Calculated properties

Al3Co4Ti [Im-3m, no. 229] by RPA@PBEsol (remark: doubtful: it includes the strain energy of another functional's geometry) => mixing energy relative to TiCo and AlCo in the Pm-3m structure -22.85 meV atom⁻¹